First-principles data

DFT-r2SCAN gives monoclinic Y4Ir2In5 (P2/m) a theoretical band gap of 0.00 eV.